Computed values

[SevenNet-0 (machine-learned potential)] RuCuO4 (Pnc2, No. 30), neutral Cu on the Ru site (Cu_Ru), 24-atom cell, from the pure elements: energy of formation = 2.9 eV
[PET-OMat-S (machine-learned potential)] VNiGa (I4mm, No. 107), neutral vanadium on the Ni site, 27-atom cell, from the pure elements: energy of formation = 1.0 eV
[r2SCAN+SOC] ordered Hf0.75Ti0.25N (P4/mmm, No. 123), neutral N vacancy (V_N) (next to 2 Hf and 4 Ti), 32-atom cell, from the pure elements: energy of formation = 3.0 eV
[r2SCAN meta-GGA] Ti3Ru4Al (Pmmm), neutral Ru-on-Al antisite, 32-atom cell, from the pure elements: energy of formation = 2.7 eV
[HSE06 hybrid DFT] Zr2O (P312, No. 149), neutral O vacancy (V_O) (site 3 of 5), 36-atom cell, Zr-rich (remark: doubtful: it includes the strain energy of another functional's geometry): energy of formation = -0.7 eV
[DFT (PBEsol)] Mo2Al (P-3m1, No. 164), neutral Al on the Mo site (Al_Mo), 27-atom cell, Al-rich: energy of formation = -0.2 eV
[r2SCAN meta-GGA] Zn6S3Se2Te (Cm, No. 8), neutral Te on the Se site (Te_Se) (site 1 of 2), 36-atom cell, from the pure elements: energy of formation = 0.8 eV
[r2SCAN+rVV10] BaNi3Zn2 (P6/mmm), neutral Ba vacancy, 36-atom cell, from the pure elements: energy of formation = 1.5 eV
[r2SCAN meta-GGA] Ti2W (P-3m1, No. 164), neutral Ti on the W site (Ti_W), 27-atom cell, Ti-rich: energy of formation = 0.3 eV
[SevenNet-l3i5 (machine-learned potential)] SrMg2In9 (P4/mmm), neutral Sr-on-Mg antisite, 24-atom cell, from the pure elements: energy of formation = -1.1 eV
[DFT-LDA] CsK2Br3 (Immm, No. 71), neutral Cs on the K site (Cs_K), 30-atom cell, from the pure elements: energy of formation = -0.1 eV
[HSE06 hybrid DFT] Ag7Sn (Fm-3m, No. 225), neutral native Ag interstitial (Ag_i), 32-atom cell, Sn-rich (remark: doubtful: it includes the strain energy of another functional's geometry): energy of formation = 3.3 eV
[BEEF-vdW] Cd2ZnS2Se (Cm, No. 8), neutral S vacancy (V_S) (next to 4 Cd), 24-atom cell, from the pure elements (remark: doubtful: it includes the strain energy of another functional's geometry): energy of formation = 1.9 eV
[r2SCAN meta-GGA] B2 W0.5Mo0.5 (Pm-3m, No. 221), neutral W vacancy (V_W), 32-atom cell, Mo-rich: energy of formation = 3.4 eV
[HSE06 hybrid DFT] La2Rh4AlGe3 (P-4m2, No. 115), neutral Rh vacancy (V_Rh) (site 1 of 3), 30-atom cell, from the pure elements (remark: doubtful: it includes the strain energy of another functional's geometry): energy of formation = 2.3 eV
[HSE06 hybrid DFT] ZrIrPt2 (P4/mmm), neutral Pt vacancy, 32-atom cell, from the pure elements (remark: doubtful: it includes the strain energy of another functional's geometry): energy of formation = 2.9 eV
[HSE06 hybrid DFT] BaCu2Al3 (P6/mmm, No. 191), neutral Cu vacancy (V_Cu), 36-atom cell, from the pure elements (remark: doubtful: it includes the strain energy of another functional's geometry): energy of formation = 0.9 eV
[r2SCAN meta-GGA] ordered Zr0.5Ti0.5CuSi2 (P4mm, No. 99), neutral Ti vacancy (V_Ti), 32-atom cell, from the pure elements: energy of formation = 3.8 eV
[r2SCAN meta-GGA] Pb5SnTe6 (P2/m), neutral Te-on-Pb antisite (site 2 of 3), 24-atom cell, from the pure elements: energy of formation = 2.2 eV
[HSE06 hybrid DFT] Pd5SnTe2, neutral Te on the Pd site (Te_Pd) (12-fold site) in a sheet, 32-atom cell, from the pure elements (remark: doubtful: it includes the strain energy of another functional's geometry): energy of formation = 3.2 eV
[HSE06 hybrid DFT] ordered Cd0.5Zn0.5S0.75Se0.25 (Fmm2, No. 42), neutral S vacancy (V_S) (site 2 of 2), 32-atom cell, from the pure elements: energy of formation = 3.0 eV
[DFT (PBEsol)] ordered Hg0.8Zn0.2Se0.4Te0.6 (Imm2, No. 44), neutral Te vacancy (V_Te) (site 1 of 3), 30-atom cell, from the pure elements: energy of formation = 1.9 eV
[MS-B86bl] CdZn2S2Se (R3m), neutral Se vacancy, 24-atom cell, from the pure elements: energy of formation = 1.5 eV
[DFT (PBEsol)] PdNi2InSb (P3m1, No. 156), neutral In on the Pd site (In_Pd), 30-atom cell, from the pure elements (remark: doubtful): energy of formation = 0.5 eV